r2SCAN+rVV10//rev-vdW-DF2 gives the reaction Ru(cyclo[C(CH(CH2)(CH3))CHCHC(CH3)CHCH])* → Ru* + cyclo[C(CH(CH2)(CH3))CHCHC(CH3)CHCH]* on Ru(10-15) (remark: the same calculation in rev-vdW-DF2 missed its lab check; the barrier may be far too high, as the path may not begin at the reactant's lowest pose) an ETS − EIS, with the adsorbed reactant as initial state of 1.01 eV.